First-principles data

ZrHf5C2N4 (C2/m) by DFT-PBE → density of states within about 0.4 eV of the Fermi level 0.272 states/eV per atom, energy of mixing from ZrHf5N6 and ZrHf5C6 in the C2/m structure -42.65 meV/atom